Calculated properties

With HSE06@PBE, we obtain for InGa₅As₆ (10-10) (P31m, No. 157) (slab thickness = 6.1 Å) an electron affinity of 4.22 eV.